Simulation summary

When a bilayer of HfSSe (S-Hf-Se from the bottom) on HfSSe (Se-Hf-S from the bottom) in AcB BcA stacking (stacking sequence read from the bottom up, capital letters denote anions) is calculated with HSE06-D3(BJ) on r2SCAN+rVV10 geometries (remark: not checked against measurements; sensitive to the layer spacing, which this method didn't relax), the energy relative to AcB CaB stacking is 100.58 meV per unit cell.